DFT results

Calculations on L12 YPt$_{3}$ with phonons alone in r²SCAN, at 300 K yield an electron mean free path λ at 300 K (r2SCAN) of 11.0 nm.
With r²SCAN+D4, we obtain for SbO(OH) (space group Cmc2$_{1}$) a volume of 14.6 Å³ per atom.